Calculations on the (110) surface of Tl2Cu2SnSe4 in Fmm2 (16.0 Å film) with HSE06 hybrid DFT yield a mean nearest-neighbor separation of 2.601 angstrom, an extent of the slab's atomic coordinates along the surface normal of 15.36 angstrom and a shortest interatomic distance of 2.380 angstrom. With HSE06 hybrid DFT, we obtain for a neutral N monovacancy in Al2InBN4 in P-42m (periodic cell with 32 atoms) (remark: doubtful: the result may have an error that comes from the set-up or the analysis) an average nearest-neighbor outward relaxation at the defect site of 0.326 angstrom. With r2SCAN meta-GGA, we obtain for Sn substituting for Al (site 1 of 3) in Al5GaAs4Sb2 in P2 (1 out of 10) a lattice parameter a of 5.908 angstrom, a b of 5.872 angstrom, a c-axis lattice parameter of 9.256 angstrom, a ⟨d_NN⟩ (dopant site, 4-fold coordination) of 2.731 angstrom and an atomic volume change ΔΩ/Ω_0 of 2.410 %. Calculations on Cu5Pt2Ge in Pbam with r2SCAN meta-GGA yield a V/N of 12.9 A^3/atom.